DFT results

According to HSE06, Y3SbBi2 (P-3m1) has a lowest optical phonon at the zone centre (negative if imaginary) of 70.07 cm⁻¹.

At the MACE-MPA-0 (machine-learned potential) level, Y2IrNiB2N2 (P-4m2) shows a lowest optical phonon at the zone centre (negative if imaginary) of 100.8 cm⁻¹.